Simulation summary

Ruddlesden-Popper Zn2K3F7(001) surface, outermost layer F, subsurface K
functional: DFT-r2SCAN
γ_surf: 0.23 J m-2

Ga2GeO5(011) surface [Pnnm], outermost layer O, subsurface GaO2, from the bulk band edges
functional: DFT-r2SCAN
E_vac − E_CBM: 4.59 eV

Be4TeO7(110) surface [F-43m], outermost layer half a plane of Be2O4, subsurface Be2TeO3, from the bulk band edges
functional: DFT-r2SCAN
IP: 8.56 eV

BaLiAs [P-6m2], oxygen substituting for arsenic, at the chemical potential limit most favorable to the defect
functional: r²SCAN+rVV10 with HSE06 band edges
E_form (EF at midgap): 1.45 eV

WSnO4(110) surface [Pnna], outermost layer O, subsurface O, O, W and O
functional: DFT-r2SCAN
half the trace of the surface stress tensor (tensile positive): -0.4 N/m

HfS2 [P-3m1]
functional: r²SCAN+rVV10
energy cost of exfoliation per unit area (ΔE_exf): 17.8 meV/Å^2
energy cost per atom of exfoliating a layer: 68 meV atom⁻¹
monolayer E_vac − E_VBM: 6.70 eV

pyrochlore iridate Ir2Y2O7
functional: DFT-r2SCAN
E_f: -2.30 eV per atom

Mo2SeS3 [P-6m2], neutral Mo vacancy, site 1b at 0 0 0.5, Mo-rich
functional: r²SCAN+rVV10
E_form: 5.97 eV

CrInO4F(20-1) surface [C2/m], outermost layer O, subsurface F
functional: DFT-r2SCAN
Δz of surface O (positive away from the slab center): -0.15 Å

rock-salt ScN(110) surface [Fm-3m], outermost layer ScN, subsurface ScN, from the bulk band edges
functional: DFT-HSE06
IP: 3.89 eV

Ni3Ge0.25Sn0.75 [Pm-3m], random alloy
functional: DFT-r2SCAN
mean nearest-neighbour Ni–Ge distance: 2.53 Å
mean nearest-neighbour Ni–Sn distance: 2.60 Å

ZnSnxGe1−xP2 (x = 0.25) [I-42d], random mixed crystal
functional: DFT-HSE06
calculated energy gap: 1.88 eV